Calculated properties

Compound & Symmetry & Theory & Remark & Result \\
\hline
TaRuPt2 & P4/mmm & PBEsol & - & density of states within about 0.4 eV of the Fermi energy 0.521 states/eV per atom \\
Ag2GeS2Se & Cmc2_1 & r²SCAN+SOC & doubtful: it includes the strain energy of another functional's geometry & enthalpy of formation -0.3 eV per atom \\